Relaxed structures from a DFT study of HCOOH adsorbed on Ir(211) precovered with 1.6 (MeCp) per nm²

They can include metastable forms and reference structures, such as a clean host or a free molecule. Learned potentials proposed many of the starting structures, and made any amorphous part.

A slab (C19H23Ir120O2), relaxed in rev-vdW-DF2 with the first 60 atoms held:
164
Lattice="13.643 0 0 -2.7286 13.3674 0 0 0 25" pbc="T T F"
Ir 6.822 0 6
Ir -0.273 1.337 6
Ir 6.276 2.674 6
Ir -0.819 4.01 6
Ir 5.73 5.347 6
Ir -1.364 6.684 6
Ir 5.184 8.02 6
Ir -1.91 9.357 6
Ir 4.639 10.694 6
Ir -2.456 12.031 6
Ir 2.183 0.446 6.788
Ir 8.732 1.782 6.788
Ir 1.637 3.119 6.788
Ir 8.186 4.456 6.788
Ir 1.091 5.792 6.788
Ir 7.64 7.129 6.788
Ir 0.546 8.466 6.788
Ir 7.094 9.803 6.788
Ir 0 11.139 6.788
Ir 6.549 12.476 6.788
Ir 11.187 0.891 7.575
Ir 4.093 2.228 7.575
Ir 10.642 3.565 7.575
Ir 3.547 4.901 7.575
Ir 10.096 6.238 7.575
Ir 3.002 7.575 7.575
Ir 9.55 8.912 7.575
Ir 2.456 10.248 7.575
Ir 9.004 11.585 7.575
Ir 1.91 12.922 7.575
Ir 0 0 8.363
Ir 6.549 1.337 8.363
Ir -0.546 2.674 8.363
Ir 6.003 4.01 8.363
Ir -1.091 5.347 8.363
Ir 5.457 6.684 8.363
Ir -1.637 8.02 8.363
Ir 4.912 9.357 8.363
Ir -2.183 10.694 8.363
Ir 4.366 12.031 8.363
Ir 9.004 0.446 9.151
Ir 1.91 1.782 9.151
Ir 8.459 3.119 9.151
Ir 1.364 4.456 9.151
Ir 7.913 5.792 9.151
Ir 0.819 7.129 9.151
Ir 7.367 8.466 9.151
Ir 0.273 9.803 9.151
Ir 6.822 11.139 9.151
Ir -0.273 12.476 9.151
Ir 4.366 0.891 9.938
Ir 10.914 2.228 9.938
Ir 3.82 3.565 9.938
Ir 10.369 4.901 9.938
Ir 3.274 6.238 9.938
Ir 9.823 7.575 9.938
Ir 2.729 8.912 9.938
Ir 9.277 10.248 9.938
Ir 2.183 11.585 9.938
Ir 8.732 12.922 9.938
Ir 13.348 1.329 10.73
Ir 6.251 2.659 10.723
Ir 12.8 4.003 10.72
Ir 5.702 5.34 10.719
Ir 12.252 6.678 10.716
Ir 5.155 8.021 10.71
Ir 11.706 9.36 10.72
Ir 4.614 10.694 10.724
Ir 11.169 12.027 10.724
Ir 4.071 13.366 10.727
Ir 2.17 0.434 11.479
Ir 8.716 1.768 11.476
Ir 1.623 3.105 11.453
Ir 8.155 4.44 11.461
Ir 1.06 5.78 11.454
Ir 7.607 7.12 11.453
Ir 0.514 8.465 11.453
Ir 7.06 9.807 11.453
Ir -0.029 11.146 11.477
Ir 6.525 12.484 11.476
Ir 11.19 0.897 12.284
Ir 4.101 2.227 12.33
Ir 10.647 3.562 12.309
Ir 3.549 4.896 12.296
Ir 10.102 6.214 12.273
Ir 3.002 7.556 12.274
Ir 9.554 8.912 12.251
Ir 2.462 10.262 12.273
Ir 9.011 11.616 12.282
Ir 1.913 12.928 12.286
Ir 0.007 0.008 13.133
Ir 6.56 1.337 13.137
Ir -0.539 2.671 13.136
Ir 5.999 4.004 13.101
Ir 5.453 6.69 13.093
Ir 11.998 8.011 13.137
Ir 4.9 9.353 13.143
Ir 11.449 10.699 13.142
Ir 4.367 12.034 13.124
Ir 12.55 5.347 13.158
Ir 1.879 1.804 13.768
Ir 8.418 3.144 13.765
Ir 1.314 4.449 13.754
Ir 7.876 5.8 13.785
Ir 0.79 7.128 13.772
Ir 7.333 8.46 13.774
Ir 0.238 9.759 13.755
Ir 6.798 11.094 13.761
Ir 8.946 0.431 13.912
Ir -0.33 12.456 13.91
Ir 10.834 2.227 14.546
Ir 10.301 4.936 14.54
Ir 9.714 7.592 14.484
Ir 2.629 8.88 14.486
Ir 9.184 10.189 14.491
Ir 2.103 11.514 14.547
Ir 4.29 0.873 14.567
Ir 3.755 3.575 14.596
Ir 3.209 6.261 14.588
Ir 8.651 12.861 14.564
H -1.025 5.313 15.609
H 6.914 5.605 15.787
C 9.149 0.488 16.087
C -0.112 12.462 16.091
C 3.267 0.414 16.392
C 9.776 1.823 16.368
C 0.964 11.458 16.372
C 7.512 12.869 16.39
H 8.148 0.3 16.494
H -1.112 12.264 16.494
C 4.673 0.207 16.642
C 11.182 1.645 16.632
C 2.978 4.087 16.562
O -0.923 5.342 16.636
C 2.691 5.552 16.563
C 11.478 0.195 16.667
H 9.19 2.675 16.715
C 4.417 3.935 16.657
O 10.472 4.99 16.679
C 5.012 5.248 16.694
C 3.965 6.235 16.657
H 0.729 10.446 16.707
C 2.216 12.118 16.66
H 2.691 1.254 16.781
C 6.446 5.527 16.82
H 7.291 11.865 16.758
H 2.251 3.366 16.938
H 1.745 5.955 16.926
H 4.944 3.053 17.018
H 4.118 7.263 16.985
H 4.329 11.874 17.049
H 13.572 0.157 17.141
H 11.824 2.361 17.15
H 5.327 0.906 17.169
C 11.572 5.178 17.227
H 6.992 4.715 17.321
H 6.652 6.493 17.3
H 3.352 10.425 17.347
H 10.029 11.947 17.314
C 3.359 11.522 17.429
C 9.911 13.031 17.453
H 11.631 5.219 18.325
H 3.289 11.797 18.497
H 9.767 13.233 18.531

A slab (C19H23Ir120O2), relaxed in rev-vdW-DF2 with the first 60 atoms held:
164
Lattice="13.643 0 0 -2.7286 13.3674 0 0 0 25" pbc="T T F"
Ir 6.822 0 6
Ir -0.273 1.337 6
Ir 6.276 2.674 6
Ir -0.819 4.01 6
Ir 5.73 5.347 6
Ir -1.364 6.684 6
Ir 5.184 8.02 6
Ir -1.91 9.357 6
Ir 4.639 10.694 6
Ir -2.456 12.031 6
Ir 2.183 0.446 6.788
Ir 8.732 1.782 6.788
Ir 1.637 3.119 6.788
Ir 8.186 4.456 6.788
Ir 1.091 5.792 6.788
Ir 7.64 7.129 6.788
Ir 0.546 8.466 6.788
Ir 7.094 9.803 6.788
Ir 0 11.139 6.788
Ir 6.549 12.476 6.788
Ir 11.187 0.891 7.575
Ir 4.093 2.228 7.575
Ir 10.642 3.565 7.575
Ir 3.547 4.901 7.575
Ir 10.096 6.238 7.575
Ir 3.002 7.575 7.575
Ir 9.55 8.912 7.575
Ir 2.456 10.248 7.575
Ir 9.004 11.585 7.575
Ir 1.91 12.922 7.575
Ir 0 0 8.363
Ir 6.549 1.337 8.363
Ir -0.546 2.674 8.363
Ir 6.003 4.01 8.363
Ir -1.091 5.347 8.363
Ir 5.457 6.684 8.363
Ir -1.637 8.02 8.363
Ir 4.912 9.357 8.363
Ir -2.183 10.694 8.363
Ir 4.366 12.031 8.363
Ir 9.004 0.446 9.151
Ir 1.91 1.782 9.151
Ir 8.459 3.119 9.151
Ir 1.364 4.456 9.151
Ir 7.913 5.792 9.151
Ir 0.819 7.129 9.151
Ir 7.367 8.466 9.151
Ir 0.273 9.803 9.151
Ir 6.822 11.139 9.151
Ir -0.273 12.476 9.151
Ir 4.366 0.891 9.938
Ir 10.914 2.228 9.938
Ir 3.82 3.565 9.938
Ir 10.369 4.901 9.938
Ir 3.274 6.238 9.938
Ir 9.823 7.575 9.938
Ir 2.729 8.912 9.938
Ir 9.277 10.248 9.938
Ir 2.183 11.585 9.938
Ir 8.732 12.922 9.938
Ir 13.344 1.326 10.719
Ir 6.248 2.67 10.714
Ir 12.795 4.002 10.72
Ir 5.707 5.344 10.712
Ir 12.249 6.693 10.717
Ir 5.16 8.023 10.722
Ir 11.715 9.356 10.725
Ir 4.618 10.689 10.726
Ir 11.162 12.024 10.732
Ir 4.068 13.352 10.725
Ir 2.164 0.429 11.451
Ir 8.701 1.767 11.461
Ir 1.603 3.115 11.454
Ir 8.157 4.448 11.451
Ir 1.056 5.792 11.459
Ir 7.61 7.131 11.455
Ir 0.517 8.473 11.48
Ir 7.073 9.81 11.475
Ir -0.016 11.127 11.48
Ir 6.537 12.463 11.479
Ir 3.556 4.914 12.237
Ir 11.192 0.892 12.322
Ir 4.095 2.222 12.258
Ir 10.643 3.561 12.293
Ir 10.098 6.22 12.277
Ir 3.006 7.593 12.276
Ir 9.56 8.929 12.28
Ir 2.457 10.252 12.284
Ir 9.006 11.59 12.287
Ir 1.927 12.917 12.322
Ir 0.009 0.002 13.14
Ir 6.544 1.333 13.115
Ir -0.541 2.661 13.105
Ir 5.985 4.011 13.131
Ir 12.54 5.349 13.09
Ir 5.447 6.678 13.138
Ir 11.999 8.024 13.147
Ir 4.913 9.361 13.127
Ir -2.176 10.702 13.13
Ir 4.378 12.03 13.131
Ir 8.971 0.469 13.765
Ir 1.872 1.782 13.772
Ir 8.4 3.122 13.752
Ir 1.333 4.443 13.793
Ir 7.878 5.785 13.772
Ir 0.795 7.083 13.761
Ir 7.336 8.424 13.76
Ir -0.29 12.512 13.769
Ir 0.216 9.781 13.909
Ir 6.763 11.121 13.911
Ir 3.192 6.18 14.49
Ir 9.718 7.545 14.49
Ir 4.275 0.916 14.556
Ir 10.841 2.243 14.591
Ir 3.71 3.531 14.552
Ir 10.294 4.925 14.587
Ir 2.652 8.845 14.552
Ir 9.196 10.183 14.56
Ir 2.111 11.571 14.559
Ir 8.652 12.912 14.557
H 0.35 4.268 15.818
C 0.436 9.815 16.091
C 6.965 11.158 16.086
O 4.695 1.538 16.408
C 4.526 2.899 16.408
C 1.519 8.819 16.38
C 8.049 10.161 16.383
C 1.078 11.14 16.389
C 7.604 12.484 16.376
H 5.477 3.451 16.523
H -0.563 9.614 16.492
H 5.963 10.977 16.492
C 10.052 2.748 16.553
C 9.752 4.211 16.555
C 2.483 10.946 16.646
C 9.008 12.292 16.64
C 11.491 2.609 16.653
C 12.074 3.929 16.699
C 11.019 4.906 16.665
H 1.292 7.81 16.73
H 7.819 9.153 16.735
C 2.764 9.491 16.669
C 9.29 10.84 16.671
H 7.015 13.322 16.747
C -0.139 4.219 16.84
H 0.505 11.994 16.755
H 9.329 2.024 16.929
H 8.802 4.607 16.912
H 12.026 1.733 17.018
H 11.158 5.933 17.003
H 4.878 9.236 17.047
H 11.378 10.793 17.172
H 3.124 11.671 17.154
H 9.657 12.996 17.164
H 0.052 5.195 17.306
H 10.561 9.213 17.302
H 2.929 2.659 17.44
O 3.643 3.327 17.41
H 0.396 3.423 17.378
H 3.893 7.799 17.378
C 3.908 8.897 17.438
C 10.441 10.294 17.462
H 3.847 9.193 18.502
H 10.283 10.475 18.541

A slab (C19H23Ir120O2), relaxed in rev-vdW-DF2 with the first 60 atoms held:
164
Lattice="13.643 0 0 -2.7286 13.3674 0 0 0 25" pbc="T T F"
Ir 6.822 0 6
Ir -0.273 1.337 6
Ir 6.276 2.674 6
Ir -0.819 4.01 6
Ir 5.73 5.347 6
Ir -1.364 6.684 6
Ir 5.184 8.02 6
Ir -1.91 9.357 6
Ir 4.639 10.694 6
Ir -2.456 12.031 6
Ir 2.183 0.446 6.788
Ir 8.732 1.782 6.788
Ir 1.637 3.119 6.788
Ir 8.186 4.456 6.788
Ir 1.091 5.792 6.788
Ir 7.64 7.129 6.788
Ir 0.546 8.466 6.788
Ir 7.094 9.803 6.788
Ir 0 11.139 6.788
Ir 6.549 12.476 6.788
Ir 11.187 0.891 7.575
Ir 4.093 2.228 7.575
Ir 10.642 3.565 7.575
Ir 3.547 4.901 7.575
Ir 10.096 6.238 7.575
Ir 3.002 7.575 7.575
Ir 9.55 8.912 7.575
Ir 2.456 10.248 7.575
Ir 9.004 11.585 7.575
Ir 1.91 12.922 7.575
Ir 0 0 8.363
Ir 6.549 1.337 8.363
Ir -0.546 2.674 8.363
Ir 6.003 4.01 8.363
Ir -1.091 5.347 8.363
Ir 5.457 6.684 8.363
Ir -1.637 8.02 8.363
Ir 4.912 9.357 8.363
Ir -2.183 10.694 8.363
Ir 4.366 12.031 8.363
Ir 9.004 0.446 9.151
Ir 1.91 1.782 9.151
Ir 8.459 3.119 9.151
Ir 1.364 4.456 9.151
Ir 7.913 5.792 9.151
Ir 0.819 7.129 9.151
Ir 7.367 8.466 9.151
Ir 0.273 9.803 9.151
Ir 6.822 11.139 9.151
Ir -0.273 12.476 9.151
Ir 4.366 0.891 9.938
Ir 10.914 2.228 9.938
Ir 3.82 3.565 9.938
Ir 10.369 4.901 9.938
Ir 3.274 6.238 9.938
Ir 9.823 7.575 9.938
Ir 2.729 8.912 9.938
Ir 9.277 10.248 9.938
Ir 2.183 11.585 9.938
Ir 8.732 12.922 9.938
Ir 6.796 0 10.723
Ir 13.345 1.335 10.721
Ir 6.249 2.659 10.718
Ir 12.8 4.003 10.721
Ir 5.7 5.341 10.72
Ir 12.253 6.681 10.719
Ir 5.154 8.014 10.709
Ir 11.707 9.355 10.718
Ir 4.611 10.692 10.723
Ir 11.163 12.024 10.719
Ir 2.163 0.442 11.451
Ir 8.706 1.767 11.48
Ir 1.616 3.117 11.452
Ir 8.156 4.441 11.462
Ir 1.062 5.789 11.461
Ir 7.607 7.119 11.454
Ir 0.524 8.458 11.456
Ir 7.064 9.806 11.452
Ir -0.027 11.134 11.454
Ir 6.516 12.484 11.486
Ir 9.553 8.912 12.25
Ir 11.19 0.898 12.278
Ir 4.09 2.242 12.288
Ir 10.648 3.565 12.309
Ir 3.545 4.91 12.3
Ir 10.106 6.215 12.274
Ir 3.001 7.572 12.328
Ir 2.459 10.243 12.278
Ir 9.009 11.615 12.273
Ir 1.915 12.892 12.305
Ir 0.001 0.013 13.123
Ir -0.536 2.669 13.137
Ir 5.995 4.004 13.098
Ir 5.456 6.688 13.1
Ir -1.634 8.021 13.149
Ir 4.915 9.349 13.106
Ir 11.452 10.705 13.149
Ir 4.364 12.033 13.097
Ir 6.548 1.338 13.151
Ir -1.09 5.349 13.156
Ir 0.215 9.8 13.749
Ir 1.889 1.774 13.777
Ir 8.415 3.141 13.767
Ir 1.317 4.44 13.756
Ir 7.879 5.799 13.787
Ir 0.794 7.132 13.783
Ir 7.337 8.46 13.776
Ir 6.807 11.092 13.76
Ir -0.305 12.479 13.776
Ir 8.95 0.434 13.921
Ir 4.253 0.879 14.502
Ir 10.839 2.228 14.54
Ir 10.302 4.935 14.54
Ir 9.717 7.591 14.485
Ir 9.191 10.188 14.488
Ir 3.758 3.523 14.596
Ir 3.208 6.217 14.599
Ir 2.674 8.932 14.559
Ir 2.114 11.611 14.636
Ir 8.656 12.863 14.55
H -1.035 5.405 15.604
H 6.903 5.542 15.805
C 9.19 0.487 16.106
H 4.538 11.76 16.227
C 3.562 9.719 16.342
C 3.608 11.201 16.282
C 9.823 1.821 16.379
C 7.559 12.868 16.394
H 8.197 0.307 16.54
C 11.533 0.193 16.646
C 11.234 1.643 16.619
C 2.969 3.994 16.561
O -0.933 5.439 16.631
C 2.677 5.458 16.562
H 4.446 9.147 16.631
C 2.178 9.364 16.605
H -0.632 9.982 16.585
H 9.243 2.671 16.74
C 4.406 3.844 16.669
O 10.48 4.983 16.68
C 5 5.155 16.703
C 3.95 6.143 16.662
C 1.418 10.64 16.709
C 6.434 5.441 16.833
C 2.354 11.729 16.759
H 7.348 11.864 16.769
H 2.246 3.258 16.913
H 1.73 5.856 16.928
H 0.014 0.08 16.977
H 4.933 2.953 17.013
H 4.1 7.154 17.037
H -0.436 11.702 16.993
H 11.885 2.361 17.122
C -0.01 10.7 17.143
C 11.572 5.218 17.225
H 1.842 8.478 17.151
H 2.168 12.718 17.176
H 6.984 4.625 17.323
H 6.63 6.4 17.333
H 10.06 11.925 17.282
C 9.997 13.018 17.379
H -0.078 10.443 18.216
H 11.633 5.256 18.324
H 9.936 13.276 18.453

A slab (C19H23Ir120O2), relaxed in rev-vdW-DF2 with the first 60 atoms held:
164
Lattice="13.643 0 0 -2.7286 13.3674 0 0 0 25" pbc="T T F"
Ir 6.822 0 6
Ir -0.273 1.337 6
Ir 6.276 2.674 6
Ir -0.819 4.01 6
Ir 5.73 5.347 6
Ir -1.364 6.684 6
Ir 5.184 8.02 6
Ir -1.91 9.357 6
Ir 4.639 10.694 6
Ir -2.456 12.031 6
Ir 2.183 0.446 6.788
Ir 8.732 1.782 6.788
Ir 1.637 3.119 6.788
Ir 8.186 4.456 6.788
Ir 1.091 5.792 6.788
Ir 7.64 7.129 6.788
Ir 0.546 8.466 6.788
Ir 7.094 9.803 6.788
Ir 0 11.139 6.788
Ir 6.549 12.476 6.788
Ir 11.187 0.891 7.575
Ir 4.093 2.228 7.575
Ir 10.642 3.565 7.575
Ir 3.547 4.901 7.575
Ir 10.096 6.238 7.575
Ir 3.002 7.575 7.575
Ir 9.55 8.912 7.575
Ir 2.456 10.248 7.575
Ir 9.004 11.585 7.575
Ir 1.91 12.922 7.575
Ir 0 0 8.363
Ir 6.549 1.337 8.363
Ir -0.546 2.674 8.363
Ir 6.003 4.01 8.363
Ir -1.091 5.347 8.363
Ir 5.457 6.684 8.363
Ir -1.637 8.02 8.363
Ir 4.912 9.357 8.363
Ir -2.183 10.694 8.363
Ir 4.366 12.031 8.363
Ir 9.004 0.446 9.151
Ir 1.91 1.782 9.151
Ir 8.459 3.119 9.151
Ir 1.364 4.456 9.151
Ir 7.913 5.792 9.151
Ir 0.819 7.129 9.151
Ir 7.367 8.466 9.151
Ir 0.273 9.803 9.151
Ir 6.822 11.139 9.151
Ir -0.273 12.476 9.151
Ir 4.366 0.891 9.938
Ir 10.914 2.228 9.938
Ir 3.82 3.565 9.938
Ir 10.369 4.901 9.938
Ir 3.274 6.238 9.938
Ir 9.823 7.575 9.938
Ir 2.729 8.912 9.938
Ir 9.277 10.248 9.938
Ir 2.183 11.585 9.938
Ir 8.732 12.922 9.938
Ir 6.798 0 10.721
Ir 13.344 1.335 10.722
Ir 6.251 2.659 10.718
Ir 12.8 4.003 10.722
Ir 5.701 5.341 10.718
Ir 12.253 6.68 10.72
Ir 5.154 8.015 10.711
Ir 11.707 9.355 10.719
Ir 4.609 10.692 10.725
Ir 11.163 12.023 10.72
Ir 2.16 0.443 11.449
Ir 8.707 1.767 11.48
Ir 1.615 3.117 11.451
Ir 8.156 4.441 11.462
Ir 1.061 5.787 11.459
Ir 7.607 7.119 11.454
Ir 0.524 8.457 11.456
Ir 7.061 9.806 11.454
Ir -0.026 11.135 11.454
Ir 6.517 12.483 11.482
Ir 11.189 0.897 12.278
Ir 4.089 2.243 12.285
Ir 10.649 3.563 12.308
Ir 3.544 4.909 12.298
Ir 10.106 6.214 12.274
Ir 3 7.573 12.329
Ir 9.553 8.911 12.251
Ir 2.457 10.243 12.286
Ir 9.008 11.613 12.275
Ir 1.915 12.906 12.291
Ir 0.005 0.01 13.125
Ir 6.547 1.338 13.149
Ir -0.536 2.667 13.138
Ir 5.995 4.004 13.096
Ir 5.457 6.688 13.1
Ir 4.911 9.348 13.116
Ir 11.453 10.703 13.15
Ir 4.362 12.032 13.109
Ir -1.089 5.348 13.158
Ir -1.635 8.017 13.15
Ir 1.89 1.773 13.778
Ir 8.415 3.141 13.766
Ir 1.318 4.437 13.757
Ir 7.88 5.798 13.787
Ir 0.794 7.129 13.781
Ir 7.337 8.458 13.776
Ir 0.208 9.798 13.755
Ir 6.801 11.094 13.76
Ir -0.305 12.478 13.778
Ir 8.947 0.431 13.916
Ir 4.258 0.873 14.5
Ir 10.836 2.225 14.541
Ir 10.303 4.934 14.54
Ir 9.717 7.59 14.485
Ir 9.189 10.188 14.488
Ir 8.655 12.861 14.549
Ir 3.764 3.518 14.595
Ir 3.215 6.209 14.597
Ir 2.667 8.923 14.569
Ir 2.128 11.602 14.575
H -1.04 5.455 15.606
H 6.93 5.529 15.791
C 9.182 0.477 16.1
C 9.812 1.812 16.376
C 3.523 9.738 16.38
C 3.288 11.207 16.375
C 7.552 12.86 16.39
H 8.187 0.29 16.525
H 4.093 11.927 16.516
C 11.523 0.187 16.647
C 11.222 1.636 16.62
C 2.989 3.989 16.565
O -0.942 5.495 16.634
C 2.711 5.457 16.563
C 3.994 6.129 16.647
H 4.511 9.316 16.573
H 9.229 2.661 16.735
C 4.425 3.825 16.669
O 10.484 4.978 16.681
C 5.033 5.129 16.694
C 2.255 9.111 16.715
C 6.467 5.404 16.822
H -0.553 9.007 16.782
C 1.907 11.425 16.759
H 7.339 11.855 16.761
H 2.26 3.261 16.92
H 1.769 5.857 16.942
C 1.266 10.15 16.879
H -0.793 10.769 16.935
H 0.005 0.066 16.98
H 4.944 2.928 17.009
H 4.166 7.142 17.009
H 11.869 2.356 17.127
H 2.114 8.117 17.14
H 1.481 12.35 17.146
C 11.569 5.241 17.227
C -0.158 9.926 17.243
H 7.019 4.575 17.288
H 6.672 6.351 17.34
H 10.043 11.918 17.293
C 9.985 13.012 17.384
H 11.629 5.277 18.325
H -0.244 9.815 18.34
H 9.925 13.276 18.456
